{"compound": "hexagonal Gd2O3(0001) surface", "system": "5.8 Å thick", "method": "DFT (r2SCAN)", "EA [eV]": 2.20, "observed": "Gd2O3 (Ia-3): electron affinity 2.5 eV"}